According to HSE06, Cu2ZnSiTe2Se2 in Fmm2 has a calculated band gap Eg of 0.92 eV. At the GW (G₀W₀@HSE06) level, Au2InGaO4 in P-3m1 (start: HSE06) shows a calculated band gap Eg of 1.53 eV. According to HSEsol, Ag2HgSiTe2Se2 in C2 has a calculated band gap Eg of 0.83 eV. According to HSE06 with spin-orbit coupling, Ge2Sb2Se5 in P-3m1 has a calculated band gap Eg of 0.39 eV.